- tetragonal AlF3 (aluminum fluoride) (P4/mbm, tetragonal): r²SCAN shifted to the HSE06 gap long-wavelength refractive index 1.34, optical dielectric constant 1.79, real part of the complex refractive index at 589 nm 1.34, long-wavelength Δn 0.000, birefringence Δn at 589 nm 0.000, reciprocal dispersive power 150 [observed: AlF3 (triclinic): refractive index = 1.38 (at 589 nm)]
- orthorhombic CuP2Se (Pbca, orthorhombic): r²SCAN+rVV10 shifted to the HSE06 gap long-wavelength refractive index 3.36, optical dielectric constant 11.3, real part of the complex refractive index at 589 nm 4.28, long-wavelength Δn 0.295, birefringence Δn at 589 nm 1.017, direct absorption onset at α = 1 μm⁻¹ 1.68 eV